DFT (r2SCAN) gives Y$_6$RhZn [I4/mmm] a field gradient Vzz (Rh) of 3.38 ×10²¹ V/m², a field gradient's asymmetry (Rh) of 0.14, a field gradient Vzz (Zn) of -1.85 ×10²¹ V/m², a field gradient's asymmetry (Zn) of 0.12, a quadrupole coupling size (Zn) of 5.46 MHz and a highest NQR line (Zn) of 1.63 MHz.